{"formula": "MoWSSe3", "sg": "Pm, No. 6", "case": "+0.8% axial strain in the [010] direction", "xc": "MACE-MPA-0+D3(BJ) (machine-learned potential)", "energy relative to the unstrained cell [meV/atom]": 0.772, "uniaxial stress, positive in tension [GPa]": 1.537}